Calculations on La2O3 in P6/mmm, hexagonal ((0001) biaxial strain, ε = +2%) with GW (G₀W₀@PBEsol) yield a computed min. direct gap of 3.293 eV. When La2O3 (C-form, Ia-3) is measured, the optical gap is 5.6 eV (film, onset of strong absorption, UV absorption edge).